Relaxed structures from a DFT study of Mg on Si's site at the Si core of the Frank partial of vacancy type in SiC (P63mc)

They can include metastable forms and reference structures, such as a clean host or a free molecule. Learned potentials proposed many of the starting structures, and made any amorphous part.

The defect in the perfect supercell (C384MgSi383, charge -1, net moment 1 μB), relaxed in r2SCAN:
768
Lattice="15.992 -20.1532 0 15.992 20.1532 0 0 0 12.3107" pbc="T T T"
Si 17.753 -17.614 0.003
C 17.792 -15.711 0
C 10.66 -13.226 -0.001
C 15.993 -13.225 -0.001
C 21.324 -13.226 0
Si 14.216 -12.596 -0.001
Si 19.545 -12.594 0
C 8.884 -10.702 0
C 14.215 -10.698 -0.001
C 19.547 -10.698 0
Si 10.661 -10.077 0
Si 15.992 -10.077 -0.001
Si 21.323 -10.077 0
C 10.662 -8.188 0
C 15.992 -8.187 0
C 21.323 -8.188 -0.001
Si 7.109 -7.56 0
Si 12.439 -7.558 0
Si 17.769 -7.558 0
Si 23.1 -7.558 -0.001
C 7.111 -5.666 0.001
C 12.439 -5.663 0
C 17.769 -5.662 -0.001
C 23.099 -5.664 -0.001
Si 5.333 -5.042 0.002
Si 10.663 -5.04 0
Si 15.992 -5.04 0
Si 21.323 -5.039 -0.001
Si 26.655 -5.037 -0.001
C 5.338 -3.154 0.002
C 10.664 -3.151 0.001
C 15.992 -3.151 0
C 21.321 -3.151 -0.001
Si 3.556 -2.526 0.005
Si 8.887 -2.52 0.001
Si 14.216 -2.52 0
Si 19.546 -2.52 -0.001
C 3.563 -0.631 0.007
C 8.89 -0.626 0.002
C 14.216 -0.625 0
C 19.543 -0.625 -0.001
Si 5.334 -0.002 0.005
Si 10.664 -0.002 0.001
Si 15.992 -0.002 0
Si 21.321 -0.002 -0.001
Mg 31.963 -0.017 0.027
C 5.334 1.888 0.002
C 10.664 1.887 0.001
C 15.992 1.887 0
C 21.321 1.887 -0.001
Si 7.108 2.518 0.002
Si 12.439 2.518 0
Si 17.769 2.518 -0.001
Si 23.1 2.517 -0.001
C 7.11 4.414 0.001
C 12.439 4.412 0
C 17.769 4.412 0
C 23.099 4.413 -0.001
Si 5.331 5.037 0.001
Si 10.662 5.036 0
Si 15.992 5.036 0
Si 21.323 5.036 -0.001
C 10.662 6.925 0
C 15.992 6.924 0
C 21.322 6.925 -0.001
Si 8.884 7.556 0
Si 14.215 7.556 0
Si 19.546 7.555 0
Si 24.877 7.556 -0.001
C 14.215 9.449 0
C 19.546 9.449 0
C 8.884 9.45 0
Si 10.661 10.074 0
Si 15.992 10.073 0
Si 21.323 10.073 0
C 10.66 11.961 -0.001
C 15.992 11.959 0
C 21.325 11.959 0
Si 12.437 12.594 0
Si 17.768 12.594 0.001
C 12.436 14.484 -0.001
C 17.768 14.485 0.001
Si 15.99 15.125 0.002
C 15.988 17.019 0.005
Si 15.113 -17.622 1.519
Si 13.326 -15.111 1.54
Si 18.661 -15.108 1.538
C 13.323 -13.219 1.538
C 18.661 -13.218 1.542
Si 11.549 -12.595 1.538
Si 16.88 -12.596 1.537
C 11.548 -10.699 1.538
C 16.881 -10.698 1.538
C 22.211 -10.701 1.539
Si 7.996 -10.079 1.539
Si 13.327 -10.078 1.538
Si 18.657 -10.077 1.539
C 7.997 -8.19 1.539
C 13.327 -8.188 1.539
C 18.657 -8.188 1.538
C 23.988 -8.19 1.538
Si 9.774 -7.558 1.539
Si 15.104 -7.558 1.538
Si 20.434 -7.558 1.538
Si 25.765 -7.558 1.538
C 9.775 -5.664 1.539
C 15.104 -5.662 1.539
C 20.434 -5.663 1.538
C 25.764 -5.665 1.538
Si 7.998 -5.04 1.54
Si 13.327 -5.04 1.539
Si 18.658 -5.04 1.538
Si 23.989 -5.039 1.538
C 2.682 -3.172 1.541
C 8.001 -3.152 1.54
C 13.328 -3.151 1.539
C 18.657 -3.151 1.538
C 23.985 -3.151 1.538
C 29.311 -3.17 1.546
Si 6.222 -2.521 1.541
Si 11.551 -2.52 1.539
Si 16.881 -2.52 1.538
Si 22.21 -2.52 1.538
Si 27.541 -2.516 1.54
C 6.229 -0.626 1.543
C 11.553 -0.625 1.54
C 16.88 -0.625 1.539
C 22.206 -0.625 1.538
Si 8 -0.002 1.541
Si 13.328 -0.002 1.539
Si 18.657 -0.002 1.538
Si 23.984 -0.002 1.538
Si 29.302 -0.015 1.521
C 2.669 1.889 1.54
C 8 1.887 1.54
C 13.328 1.887 1.539
C 18.657 1.887 1.538
C 23.985 1.887 1.538
C 29.318 1.886 1.535
Si 4.438 2.517 1.541
Si 9.774 2.518 1.54
Si 15.104 2.518 1.539
Si 20.434 2.518 1.538
Si 25.766 2.516 1.537
C 4.447 4.415 1.541
C 9.775 4.413 1.539
C 15.104 4.412 1.539
C 20.434 4.412 1.538
C 25.764 4.413 1.537
Si 7.997 5.037 1.539
Si 13.327 5.036 1.539
Si 18.658 5.036 1.538
Si 23.989 5.035 1.538
C 7.997 6.926 1.539
C 13.327 6.924 1.539
C 18.657 6.924 1.539
C 23.987 6.925 1.538
Si 6.219 7.557 1.539
Si 11.55 7.556 1.539
Si 16.881 7.555 1.539
Si 22.212 7.555 1.539
C 11.55 9.45 1.538
C 16.881 9.449 1.539
C 22.211 9.45 1.539
Si 7.996 10.075 1.539
Si 13.327 10.074 1.539
Si 18.658 10.074 1.539
C 13.326 11.961 1.539
C 18.658 11.961 1.539
Si 15.104 12.595 1.538
Si 20.436 12.591 1.539
C 15.103 14.486 1.539
C 20.441 14.481 1.54
Si 13.324 15.11 1.542
Si 18.663 15.108 1.54
C 15.094 -15.715 1.553
C 27.508 -0.624 1.556
Si 2.673 -0.011 1.566
Si 16.901 17.638 1.565
C 1 -0.701 1.705
C 15.992 -18.265 3.074
Si 17.766 -17.637 3.072
C 17.769 -15.736 3.076
Si 15.989 -15.11 3.077
C 10.66 -13.227 3.077
C 15.994 -13.219 3.08
C 21.324 -13.226 3.079
Si 14.216 -12.595 3.076
Si 19.546 -12.593 3.079
C 8.884 -10.702 3.078
C 14.215 -10.699 3.077
C 19.547 -10.698 3.079
Si 10.662 -10.078 3.077
Si 15.993 -10.078 3.077
Si 21.323 -10.077 3.078
C 10.662 -8.189 3.078
C 15.992 -8.187 3.077
C 21.323 -8.188 3.077
Si 7.108 -7.559 3.078
Si 12.439 -7.558 3.078
Si 17.769 -7.558 3.077
Si 23.1 -7.558 3.077
C 7.111 -5.665 3.079
C 12.44 -5.663 3.078
C 17.769 -5.662 3.077
C 23.098 -5.664 3.077
Si 5.333 -5.041 3.078
Si 10.663 -5.04 3.078
Si 15.992 -5.04 3.077
Si 21.323 -5.039 3.077
Si 26.653 -5.04 3.078
C 5.338 -3.154 3.081
C 10.664 -3.151 3.079
C 15.992 -3.151 3.077
C 21.32 -3.151 3.077
C 26.648 -3.154 3.078
Si 3.56 -2.517 3.078
Si 8.887 -2.52 3.079
Si 14.216 -2.52 3.078
Si 19.545 -2.52 3.077
Si 24.874 -2.52 3.078
C 3.596 -0.624 3.098
C 8.89 -0.626 3.08
C 14.216 -0.625 3.078
C 19.543 -0.625 3.077
C 24.861 -0.626 3.082
C 30.206 -0.63 3.073
Si 0.012 -0.011 3.078
Si 5.349 0 3.089
Si 10.664 -0.002 3.079
Si 15.992 -0.002 3.077
Si 21.32 -0.002 3.077
Si 26.639 -0.001 3.082
C 5.338 1.889 3.08
C 10.664 1.887 3.078
C 15.992 1.887 3.077
C 21.32 1.887 3.077
C 26.648 1.889 3.078
Si 7.11 2.519 3.079
Si 12.44 2.518 3.078
Si 17.769 2.518 3.077
Si 23.099 2.518 3.076
Si 28.433 2.514 3.069
C 7.111 4.414 3.079
C 12.44 4.412 3.078
C 17.769 4.412 3.077
C 23.098 4.413 3.076
C 28.427 4.414 3.077
Si 5.331 5.036 3.078
Si 10.662 5.036 3.078
Si 15.992 5.036 3.077
Si 21.323 5.036 3.077
Si 26.654 5.035 3.076
C 10.662 6.924 3.078
C 15.992 6.924 3.077
C 21.322 6.925 3.077
Si 8.884 7.556 3.078
Si 14.215 7.555 3.077
Si 19.546 7.556 3.077
Si 24.877 7.556 3.077
C 14.215 9.449 3.077
C 19.546 9.449 3.078
C 8.884 9.45 3.077
Si 10.661 10.074 3.077
Si 15.992 10.074 3.077
Si 21.323 10.074 3.078
C 10.66 11.961 3.077
C 15.992 11.96 3.078
C 21.324 11.961 3.079
Si 12.437 12.592 3.078
Si 17.769 12.594 3.078
C 12.435 14.481 3.08
C 17.77 14.484 3.079
Si 15.989 15.109 3.081
C 15.987 16.983 3.086
Si 14.216 17.63 3.072
Si 15.105 -17.637 4.608
C 15.103 -15.738 4.617
Si 13.326 -15.118 4.614
Si 18.655 -15.118 4.614
C 13.327 -13.226 4.615
C 18.659 -13.225 4.617
Si 11.551 -12.597 4.615
Si 16.881 -12.594 4.616
C 11.55 -10.701 4.616
C 16.882 -10.698 4.617
C 22.212 -10.702 4.617
Si 7.997 -10.079 4.617
Si 13.327 -10.078 4.616
Si 18.658 -10.076 4.617
C 7.997 -8.19 4.617
C 13.327 -8.188 4.616
C 18.657 -8.187 4.616
C 23.987 -8.19 4.616
Si 9.774 -7.558 4.617
Si 15.104 -7.558 4.616
Si 20.434 -7.558 4.616
Si 25.764 -7.559 4.616
C 9.775 -5.664 4.617
C 15.104 -5.662 4.616
C 20.433 -5.663 4.616
C 25.762 -5.666 4.616
Si 7.998 -5.04 4.617
Si 13.328 -5.04 4.617
Si 18.657 -5.039 4.616
Si 23.987 -5.04 4.616
C 2.667 -3.151 4.617
C 8.001 -3.152 4.619
C 13.329 -3.151 4.617
C 18.656 -3.151 4.616
C 23.983 -3.152 4.616
C 29.315 -3.154 4.616
Si 6.224 -2.52 4.619
Si 11.552 -2.52 4.617
Si 16.88 -2.52 4.616
Si 22.209 -2.52 4.616
Si 27.54 -2.52 4.614
C 0.889 -0.626 4.644
C 6.237 -0.626 4.626
C 11.554 -0.625 4.617
C 16.879 -0.625 4.616
C 22.203 -0.625 4.617
C 27.536 -0.626 4.616
Si 2.669 -0.004 4.618
Si 8.005 -0.002 4.622
Si 13.329 -0.002 4.617
Si 18.655 -0.002 4.616
Si 23.981 -0.001 4.617
Si 29.319 -0.004 4.607
C 2.666 1.887 4.617
C 8.001 1.888 4.619
C 13.329 1.887 4.617
C 18.656 1.887 4.616
C 23.984 1.888 4.616
C 29.317 1.887 4.613
Si 4.441 2.516 4.617
Si 9.775 2.518 4.618
Si 15.104 2.518 4.616
Si 20.433 2.518 4.615
Si 25.764 2.519 4.614
C 4.443 4.413 4.617
C 9.775 4.413 4.617
C 15.104 4.412 4.616
C 20.433 4.413 4.615
C 25.762 4.415 4.616
Si 7.997 5.037 4.617
Si 13.328 5.036 4.616
Si 18.658 5.036 4.616
Si 23.988 5.036 4.615
C 7.997 6.926 4.617
C 13.327 6.924 4.616
C 18.657 6.924 4.616
C 23.987 6.926 4.616
Si 6.219 7.556 4.617
Si 11.55 7.555 4.616
Si 16.881 7.556 4.616
Si 22.212 7.556 4.616
C 11.55 9.449 4.616
C 16.881 9.449 4.616
C 22.211 9.45 4.617
Si 7.996 10.075 4.616
Si 13.326 10.073 4.616
Si 18.658 10.074 4.617
C 13.326 11.958 4.617
C 18.658 11.961 4.617
Si 15.102 12.591 4.617
Si 20.434 12.595 4.617
C 15.1 14.481 4.619
C 20.435 14.488 4.617
Si 13.325 15.112 4.616
Si 18.656 15.115 4.616
Si 16.877 17.635 4.616
C 15.988 -18.262 6.155
Si 17.767 -17.637 6.155
C 17.769 -15.739 6.156
Si 15.99 -15.117 6.154
C 10.661 -13.227 6.154
C 15.993 -13.225 6.154
C 21.324 -13.227 6.155
Si 14.216 -12.597 6.154
Si 19.546 -12.597 6.155
C 8.885 -10.702 6.155
C 14.216 -10.7 6.155
C 19.547 -10.7 6.155
Si 10.662 -10.078 6.155
Si 15.993 -10.077 6.155
Si 21.323 -10.078 6.155
C 10.662 -8.189 6.155
C 15.992 -8.187 6.155
C 21.322 -8.189 6.155
Si 7.108 -7.558 6.155
Si 12.439 -7.558 6.155
Si 17.769 -7.557 6.155
Si 23.099 -7.559 6.155
C 7.109 -5.664 6.156
C 12.44 -5.663 6.155
C 17.769 -5.662 6.155
C 23.097 -5.665 6.154
Si 5.331 -5.039 6.156
Si 10.663 -5.04 6.156
Si 15.992 -5.039 6.155
Si 21.322 -5.04 6.154
Si 26.652 -5.04 6.154
C 5.333 -3.151 6.157
C 10.665 -3.152 6.156
C 15.992 -3.151 6.155
C 21.319 -3.152 6.154
C 26.649 -3.153 6.153
Si 3.553 -2.519 6.156
Si 8.888 -2.52 6.157
Si 14.216 -2.52 6.155
Si 19.544 -2.52 6.155
Si 24.874 -2.52 6.154
C 3.56 -0.625 6.16
C 8.895 -0.626 6.158
C 14.216 -0.625 6.156
C 19.541 -0.625 6.154
C 24.87 -0.625 6.153
C 30.2 -0.626 6.154
Si 5.336 -0.002 6.158
Si 10.667 -0.002 6.157
Si 15.992 -0.002 6.155
Si 21.317 -0.001 6.154
Si 26.651 -0.002 6.152
Si 31.975 0.004 6.156
C 5.334 1.887 6.157
C 10.665 1.887 6.156
C 15.992 1.887 6.155
C 21.319 1.888 6.154
C 26.65 1.888 6.153
Si 7.109 2.518 6.156
Si 12.44 2.518 6.156
Si 17.769 2.518 6.155
Si 23.098 2.519 6.154
Si 28.43 2.516 6.152
C 7.109 4.413 6.156
C 12.44 4.412 6.155
C 17.769 4.412 6.155
C 23.097 4.414 6.154
C 28.428 4.414 6.153
Si 5.329 5.036 6.156
Si 10.663 5.036 6.156
Si 15.993 5.036 6.155
Si 21.322 5.036 6.154
Si 26.653 5.036 6.154
C 10.662 6.924 6.155
C 15.992 6.924 6.155
C 21.322 6.925 6.155
Si 8.885 7.556 6.155
Si 14.215 7.555 6.155
Si 19.546 7.556 6.155
Si 24.877 7.556 6.155
C 14.215 9.448 6.155
C 19.546 9.45 6.155
C 8.885 9.45 6.155
Si 10.661 10.074 6.155
Si 15.992 10.073 6.155
Si 21.323 10.075 6.155
C 10.66 11.961 6.155
C 15.992 11.959 6.155
C 21.323 11.963 6.156
Si 12.437 12.593 6.155
Si 17.769 12.594 6.155
C 12.435 14.486 6.154
C 17.768 14.488 6.156
Si 15.989 15.111 6.155
C 15.99 16.997 6.156
Si 14.212 17.633 6.154
Si 15.101 -17.631 7.695
C 15.102 -15.735 7.691
Si 13.325 -15.117 7.693
Si 18.655 -15.117 7.696
C 13.326 -13.225 7.693
C 18.659 -13.225 7.693
Si 11.55 -12.597 7.694
Si 16.881 -12.593 7.693
C 11.55 -10.7 7.694
C 16.882 -10.697 7.692
C 22.212 -10.701 7.694
Si 7.996 -10.079 7.694
Si 13.327 -10.078 7.693
Si 18.658 -10.076 7.693
C 7.997 -8.19 7.694
C 13.327 -8.188 7.694
C 18.657 -8.187 7.693
C 23.987 -8.19 7.694
Si 9.774 -7.558 7.694
Si 15.104 -7.558 7.694
Si 20.434 -7.558 7.694
Si 25.764 -7.559 7.693
C 9.775 -5.664 7.694
C 15.104 -5.662 7.694
C 20.433 -5.663 7.694
C 25.762 -5.666 7.692
Si 7.997 -5.04 7.695
Si 13.328 -5.04 7.694
Si 18.657 -5.039 7.694
Si 23.987 -5.04 7.693
C 2.666 -3.152 7.697
C 8 -3.152 7.695
C 13.329 -3.151 7.695
C 18.656 -3.151 7.694
C 23.983 -3.152 7.691
C 29.314 -3.155 7.691
Si 6.222 -2.521 7.695
Si 11.552 -2.52 7.695
Si 16.88 -2.52 7.694
Si 22.209 -2.52 7.692
Si 27.538 -2.52 7.692
C 0.889 -0.628 7.683
C 6.231 -0.626 7.694
C 11.554 -0.625 7.696
C 16.879 -0.625 7.694
C 22.203 -0.625 7.691
C 27.532 -0.626 7.69
Si 2.667 -0.001 7.697
Si 8.004 -0.001 7.695
Si 13.329 -0.002 7.695
Si 18.656 -0.002 7.694
Si 23.979 -0.001 7.689
Si 29.311 -0.003 7.694
C 2.666 1.888 7.696
C 8 1.887 7.695
C 13.329 1.887 7.695
C 18.656 1.887 7.694
C 23.983 1.888 7.691
C 29.315 1.888 7.692
Si 4.442 2.517 7.696
Si 9.775 2.518 7.695
Si 15.104 2.518 7.694
Si 20.433 2.518 7.693
Si 25.763 2.519 7.692
C 4.443 4.413 7.695
C 9.775 4.413 7.694
C 15.104 4.412 7.694
C 20.433 4.413 7.693
C 25.761 4.415 7.691
Si 7.997 5.037 7.694
Si 13.328 5.036 7.694
Si 18.658 5.036 7.694
Si 23.988 5.037 7.693
C 7.997 6.925 7.694
C 13.327 6.924 7.694
C 18.657 6.924 7.694
C 23.987 6.926 7.693
Si 6.219 7.556 7.694
Si 11.55 7.555 7.694
Si 16.881 7.555 7.694
Si 22.211 7.556 7.693
C 11.55 9.449 7.694
C 16.881 9.449 7.694
C 22.211 9.45 7.694
Si 7.996 10.075 7.694
Si 13.326 10.073 7.694
Si 18.658 10.074 7.694
C 13.325 11.958 7.693
C 18.658 11.961 7.694
Si 15.102 12.591 7.693
Si 20.434 12.594 7.694
C 15.1 14.481 7.692
C 20.435 14.488 7.695
Si 13.323 15.111 7.693
Si 18.656 15.113 7.696
Si 16.876 17.63 7.695
C 15.987 -18.257 9.232
Si 17.765 -17.635 9.238
C 17.768 -15.735 9.236
Si 15.987 -15.108 9.231
C 10.66 -13.226 9.232
C 15.994 -13.217 9.229
C 21.324 -13.226 9.232
Si 14.215 -12.594 9.233
Si 19.546 -12.593 9.231
C 8.884 -10.702 9.232
C 14.215 -10.698 9.232
C 19.547 -10.698 9.231
Si 10.661 -10.078 9.232
Si 15.993 -10.077 9.232
Si 21.323 -10.077 9.232
C 10.662 -8.188 9.232
C 15.992 -8.187 9.232
C 21.323 -8.188 9.232
Si 7.108 -7.559 9.233
Si 12.439 -7.558 9.233
Si 17.769 -7.558 9.233
Si 23.1 -7.558 9.232
C 7.11 -5.665 9.233
C 12.439 -5.663 9.233
C 17.769 -5.662 9.233
C 23.098 -5.664 9.232
Si 5.332 -5.041 9.234
Si 10.663 -5.04 9.233
Si 15.992 -5.039 9.233
Si 21.323 -5.039 9.232
Si 26.652 -5.04 9.231
C 5.336 -3.154 9.234
C 10.664 -3.151 9.233
C 15.992 -3.151 9.233
C 21.32 -3.151 9.232
C 26.646 -3.154 9.228
Si 3.557 -2.522 9.236
Si 8.887 -2.52 9.234
Si 14.216 -2.52 9.233
Si 19.545 -2.52 9.232
Si 24.873 -2.52 9.229
C 3.582 -0.627 9.223
C 8.89 -0.625 9.235
C 14.216 -0.625 9.234
C 19.543 -0.625 9.232
C 24.858 -0.626 9.224
C 30.195 -0.63 9.231
Si 5.348 0.001 9.233
Si 10.664 -0.002 9.234
Si 15.992 -0.002 9.233
Si 21.32 -0.002 9.232
Si 26.634 -0.001 9.223
Si 31.964 0.011 9.218
C 5.337 1.889 9.234
C 10.664 1.887 9.234
C 15.992 1.887 9.233
C 21.32 1.887 9.232
C 26.646 1.89 9.228
Si 7.11 2.519 9.234
Si 12.44 2.518 9.233
Si 17.769 2.518 9.233
Si 23.099 2.518 9.232
Si 28.43 2.516 9.237
C 7.111 4.414 9.233
C 12.44 4.412 9.233
C 17.769 4.412 9.233
C 23.098 4.413 9.232
C 28.425 4.415 9.23
Si 5.332 5.037 9.233
Si 10.662 5.036 9.233
Si 15.993 5.036 9.233
Si 21.323 5.036 9.232
Si 26.653 5.036 9.231
C 10.662 6.924 9.233
C 15.992 6.924 9.233
C 21.322 6.925 9.232
Si 8.884 7.556 9.233
Si 14.215 7.555 9.233
Si 19.546 7.556 9.233
Si 24.877 7.556 9.232
C 14.215 9.448 9.233
C 19.546 9.45 9.233
C 8.884 9.45 9.233
Si 10.661 10.074 9.233
Si 15.992 10.074 9.233
Si 21.323 10.074 9.232
C 10.66 11.96 9.232
C 15.992 11.96 9.233
C 21.324 11.961 9.232
Si 12.437 12.591 9.231
Si 17.769 12.592 9.233
C 12.434 14.481 9.229
C 17.769 14.484 9.234
Si 15.987 15.103 9.231
C 15.984 16.982 9.225
Si 14.209 17.628 9.235
C 1.008 -0.708 10.569
C 27.501 -0.623 10.746
Si 15.107 -17.614 10.788
C 15.091 -15.71 10.753
Si 13.325 -15.108 10.767
Si 18.661 -15.107 10.774
C 13.322 -13.218 10.771
C 18.661 -13.218 10.768
Si 11.549 -12.594 10.771
Si 16.88 -12.595 10.772
C 11.548 -10.698 10.771
C 16.881 -10.698 10.771
C 22.211 -10.701 10.771
Si 7.996 -10.079 10.771
Si 13.327 -10.078 10.772
Si 18.657 -10.077 10.771
C 7.997 -8.19 10.772
C 13.327 -8.188 10.771
C 18.657 -8.187 10.771
C 23.988 -8.19 10.771
Si 9.774 -7.558 10.772
Si 15.104 -7.558 10.771
Si 20.434 -7.558 10.771
Si 25.765 -7.558 10.771
C 9.775 -5.664 10.772
C 15.104 -5.662 10.771
C 20.434 -5.663 10.771
C 25.764 -5.665 10.771
Si 7.998 -5.04 10.772
Si 13.328 -5.04 10.772
Si 18.658 -5.04 10.771
Si 23.988 -5.039 10.771
C 2.679 -3.17 10.774
C 8 -3.152 10.773
C 13.328 -3.151 10.772
C 18.657 -3.151 10.771
C 23.985 -3.151 10.77
C 29.308 -3.172 10.759
Si 6.222 -2.521 10.774
Si 11.551 -2.52 10.772
Si 16.881 -2.52 10.772
Si 22.21 -2.52 10.771
Si 27.538 -2.516 10.766
C 6.228 -0.626 10.775
C 11.553 -0.625 10.773
C 16.88 -0.625 10.772
C 22.205 -0.625 10.77
Si 2.696 0.009 10.773
Si 8 -0.002 10.774
Si 13.328 -0.002 10.772
Si 18.657 -0.002 10.771
Si 23.984 -0.002 10.769
Si 29.291 -0.014 10.784
C 2.67 1.894 10.774
C 8 1.887 10.773
C 13.328 1.887 10.772
C 18.657 1.887 10.771
C 23.985 1.887 10.77
C 29.315 1.888 10.769
Si 4.442 2.521 10.774
Si 9.774 2.518 10.773
Si 15.104 2.518 10.772
Si 20.434 2.518 10.771
Si 25.766 2.516 10.771
C 4.448 4.417 10.771
C 9.775 4.413 10.772
C 15.104 4.412 10.772
C 20.434 4.412 10.771
C 25.763 4.414 10.771
Si 7.997 5.036 10.773
Si 13.327 5.036 10.772
Si 18.658 5.036 10.771
Si 23.989 5.036 10.771
C 7.997 6.925 10.772
C 13.327 6.924 10.772
C 18.657 6.924 10.771
C 23.987 6.925 10.771
Si 6.219 7.557 10.772
Si 11.55 7.556 10.772
Si 16.881 7.555 10.772
Si 22.212 7.555 10.771
C 11.55 9.449 10.772
C 16.881 9.449 10.772
C 22.211 9.45 10.771
Si 7.996 10.075 10.771
Si 13.327 10.074 10.772
Si 18.658 10.074 10.772
C 13.326 11.96 10.771
C 18.658 11.961 10.772
Si 15.103 12.594 10.773
Si 20.436 12.591 10.773
C 15.102 14.485 10.774
C 20.44 14.482 10.773
Si 13.322 15.108 10.767
Si 18.662 15.103 10.774
Si 16.89 17.605 10.757
C 15.999 -18.091 12.301
Si 15.992 -15.129 12.309
C 26.651 -3.151 12.309
Si 24.877 -2.519 12.309
C 30.01 -0.7 12.299
C 24.866 -0.625 12.309
Si 26.649 -0.005 12.308
C 26.65 1.887 12.309
Si 28.435 2.515 12.309
C 28.43 4.417 12.309
Si 26.657 5.036 12.309
Si 14.179 17.643 12.306
